formula, space group, system, functional, remark, result, experiment
Ni₉Y₂B, "P6/mmm, #191", -, r2SCAN, the magnetic order is undecided, maximum on-site magnetic moment 0.49 Bohr magnetons; Js 0.00 T; modulus of the electron spin polarization P(EF) 0.00 %; energy advantage of parallel spin alignment over the best alternative arrangement -1 meV per magnetic atom, -
SiB31P32, R3m, -, r2SCAN+rVV10, -, mean atomic volume 11.8 A^3/atom, -
VLi₄Na₂SbS₈, "P4̄2m, #111", -, r2SCAN+rVV10, -, enthalpy of formation -1.10 eV atom⁻¹, -
ullmannite-type IrSbSe, "P2₁3, #198", (100) surface, r2SCAN+rVV10, -, E_vac − E_VBM 5.13 eV, -
Ti₂Mg₂C, "P3̄m1, #164", -, r2SCAN, -, mass per unit volume 3.12 g/cm³; E_compound − E_competing phases -2 meV/atom; cohesive energy (E_coh) 4.53 eV atom⁻¹; D(EF) 0.47 per eV per atom, -
In₂CuSbF₁₄, "P1̄, #2", -, HSE06+D3, -, calculated bandgap energy 2.84 eV, -
Hf₅Y₄N₁₀, "P2/m, #10", (211) surface, LDA, -, surface energy 1.42 J/m^2, -
LiTaNb2, Cmme, -, r2SCAN, -, shear modulus 21 GPa; modulus of elasticity 58 GPa, -
MgCN₂ (magnesium cyanamide), "R3̄m, #166", (011̄2) surface, r2SCAN, -, surface energy 0.55 J/m^2, -
Hf₂₀CsHTe₈, "Pm, #6", non-spin-polarized, r2SCAN+rVV10, -, mass per unit volume 9.47 g/cm³; cohesive energy (E_coh) 5.73 eV atom⁻¹; D(EF) 0.501 per eV per atom, -
BeNiNb₄Ta₄Si₂, "P4/nbm, #125", -, r2SCAN, -, enthalpy of formation -0.47 eV atom⁻¹, -
Ti2Ir2Au2Al, Immm, (110) surface, r2SCAN, -, r²SCAN ΔE_ads(F) -1.86 eV, -
Ni₃Ca₂, "R3̄m, #166", (0001) surface, r2SCAN, -, surface energy 0.40 J/m^2, -
wurtzite ZnO, P63mc, -, r2SCAN, -, mass per unit volume 5.72 g/cm³; E_compound − E_competing phases -971 meV/atom; cohesive energy (E_coh) 3.79 eV atom⁻¹, "density = 5.6 g/cm³ (pigment), cohesive energy = 3.78 eV per atom (printed per chemical bond, four bonds per atom pair)"
Zr15WO9N16, R3, -, r2SCAN, -, enthalpy of formation -2.32 eV atom⁻¹, -
Rh₄FeMn₂Sb, "P4/mmm, #123", -, r2SCAN, -, maximum on-site magnetic moment 4.11 Bohr magnetons; Js 0.47 T; modulus of the electron spin polarization P(EF) 8 %; energy advantage of parallel spin alignment over the best alternative arrangement -8 meV per magnetic atom, -